Simulation summary

Within r2SCAN+rVV10, K3NbTe2S2 (space group Fmm2) is found to have an electron band mass of 1.20 m_0.

CaFe2O4 (space group Cmcm) was studied in r2SCAN+U, where its electron band mass equals 4.50 m_0.

Within r²SCAN, C2HN3 (space group Cmc2_1) is found to have an electron band mass of 0.60 m_0.

RbKBr2 (space group R-3m) was studied in r2SCAN+rVV10, where its electron band mass equals 0.39 m_0.

Within r2SCAN+U+rVV10, K3Ti2Br9 (space group P2_1) is found to have an electron band mass of 20.00 m_0.

PrGdCu2O2S2 (space group P4mm) was studied in r²SCAN, where its electron band mass equals 0.42 m_0.

Within r2SCAN+rVV10, C17H17BrO4 (space group P-1) is found to have an electron band mass of 14.00 m_0.

Mg2InUS6 (space group R3) was studied in r²SCAN, where its electron band mass equals 1.60 m_0.

C22H12N2O2S (space group P-1) was studied in r2SCAN+rVV10, where its electron band mass equals 8.30 m_0.

Cu3(TeO3)Cl3 (space group P-1) was studied in r²SCAN, where its electron band mass equals 9.20 m_0.

Within r²SCAN, Bi2TiO5 (space group Cmcm) is found to have an electron band mass of 0.65 m_0.

Within r2SCAN+rVV10, C34H28N6O2 (space group P-1) is found to have an electron band mass of 5.90 m_0.